Computed values

At the DFT (PBE) level, Cd substituting for Al in AlCu (R-3m) (1 in 16) (remark: doubtful: it includes the strain energy of another functional's geometry) shows a substitution energy of 0.9 eV. According to DFT (PBEsol), H_O (1-fold site) in ordered Zn2Sn0.5Si0.5O4 (F-43m, no. 216) (1/32 substitution) has a substitution energy of 4.2 eV. According to DFT (PBE), Sb substituting for Ge in SnGeSi6 (P-42m) (1 in 4) has a substitution energy of 0.9 eV. At the PET-MAD-S 1.6+D3(BJ) (machine-learned potential) level, In_Si (site 1 of 2) in ordered Hf0.5Ti0.5SiC2 (P3m1, no. 156) (1/8 substitution) shows a substitution energy of 2.7 eV. At the DFT (PBE) level, Sb substituting for Mg (site 3 of 3) in MgZnO2 (Pm) (1 in 6) (remark: doubtful: it includes the strain energy of another functional's geometry) shows a substitution energy of 5.4 eV. At the DFT (PBE) level, Cl_Br in SrHBr (P4/nmm, no. 129) (1/16 substitution) shows a substitution energy of -0.4 eV. According to DFT (PBE), Cd_In (next to 6 Sb) in indium antimonide InSb (Cmcm, no. 63) (1/12 substitution) has a substitution energy of 0.1 eV. At the DFT (PBE) level, S substituting for N in Ti3CN2 (P-3m1) (1 in 8) shows a substitution energy of 2.5 eV. According to MACE-MPA-0 (machine-learned potential), O substituting for N (site 6 of 8) in GeSi5N8 (Pm) (1 in 24) has a substitution energy of -1.9 eV. According to PBE+D3, Se_N in aluminum nitride AlN (+0.75% biaxial strain in the (0001) plane, 1/18 doping) (remark: doubtful: it includes the strain energy of another functional's geometry) has a substitution energy of 5.6 eV. At the PET-MAD-S 1.6 (machine-learned potential) level, Sb_Te (site 2 of 6) in ordered Hf0.5Zr0.5Se0.5Te1.5 (P3m1, no. 156) (1/18 substitution) (remark: doubtful: it includes the strain energy of another functional's geometry) shows a substitution energy of 1.6 eV. According to AM05, As_Te in pyrite-type RhTe2 (1/16 substitution) (remark: doubtful: it includes the strain energy of another functional's geometry) has a substitution energy of 0.0 eV.